crystal	space group	case	experimental value	method	remark	E_form [eV atom⁻¹]
monoclinic WSSe	Pm	-	-	PET-OMAD-S (machine-learned potential)	doubtful: it includes the strain energy of another functional's geometry	-0.75
rhombohedral W3Cr2MoN6	R3	-	-	optB86b-vdW	doubtful: it includes the strain energy of another functional's geometry	-0.52
trigonal TiSiC2	P3m1	-	-	GGA-PBEsol	-	-0.12
HfSn3O8	C2/m	-	-	optB88-vdW	doubtful: it includes the strain energy of another functional's geometry	-2.39
tetragonal CuInTe2 (copper indium telluride)	P-4m2	-	CuInTe2 (I-42d): formation enthalpy = -107.1 kJ/mol	PET-OMat-S+D3(BJ) (machine-learned potential)	-	-0.08
hexagonal AlGa2B3N3As3	P-62m	-	-	optB88-vdW	-	-0.03
Al3InN4	P3m1	-	-	PBE+D3(BJ)	-	-1.06
Mg2Hg2ZnTe5	Cm	-	-	PET-OMat-S (machine-learned potential)	-	-0.50
hexagonal WSn2	P6222	-	-	r²SCAN	-	0.57
Sc2TaNbN4	P-6m2	-	-	PET-MAD-S 1.6 (machine-learned potential)	-	-1.91
In3Ga3P2Sb4	Cm	-	-	GGA-PBE	-	-0.15
monoclinic Mg4I5Br3	Cm	-	-	r²SCAN+rVV10	doubtful: it includes the strain energy of another functional's geometry	-1.63
monoclinic K2ZnCdO3	P21	-	-	GGA-PBEsol	-	-1.30
scheelite-type CaZnF4	-	-	-	LDA	doubtful: it includes the strain energy of another functional's geometry	-3.35
tetragonal SnGeO4	P-421m	-	-	r²SCAN	-	-1.84
orthorhombic Sr3ZrHfSnO9	Amm2	-	-	GGA-PBEsol	-	-3.06
rhombohedral WTiC2	R-3m	-	-	GGA-PBEsol	doubtful: it includes the strain energy of another functional's geometry	-0.56
rhombohedral ScGeSbTe4	R3m	-	-	RPBE	doubtful: it includes the strain energy of another functional's geometry	-0.27
trigonal Ca4SbAsSe	P3m1	-	-	GGA-PBEsol	-	-1.19
monoclinic Cs2TiBrI4Cl	Cm	-	-	LDA	-	-1.65
monoclinic Hf2ZrS6	C2/m	atomically thin sheet, 1 ML	-	LDA	doubtful: it includes the strain energy of another functional's geometry	-1.72
trigonal CsKGeF6	P3m1	-	-	LDA	doubtful: it relaxed to a cell whose proportions differ from the given one's by over 8%	-2.96
orthorhombic nickel monosilicide	Pnma	-	formation enthalpy = -83.9 kJ/mol (298 K)	RPBE	doubtful: it includes the strain energy of another functional's geometry	-0.45
Sb2Se3 (antimony(III) selenide)	-	atomically thin sheet	-	GGA-PBEsol	-	-0.21
tetragonal Rb5H4Cl	I4/mmm	-	-	PET-OMat-S (machine-learned potential)	-	-0.50
tetragonal Zn8La4C4As3P	I4mm	-	-	MACE-MPA-0 (machine-learned potential)	-	-0.24
monoclinic NbW2Si6	C2/m	-	-	PET-MAD-S 1.6 (machine-learned potential)	-	-0.36
Cd3Se2S	Cmc21	-	-	LDA	-	-0.58
Ba3CdGe4Si	Cm	-	-	BLYP	doubtful: it includes the strain energy of another functional's geometry	-0.34
monoclinic HfZr3Sn4S16	P2/m	-	-	PW91	doubtful: it includes the strain energy of another functional's geometry	-1.05
orthorhombic HfZr2Ni3Sn3	Imm2	-	-	GGA-PBEsol	-	-0.70
monoclinic PbCdS2O6	Pm	-	-	GGA-PBE	doubtful: it includes the strain energy of another functional's geometry	-1.12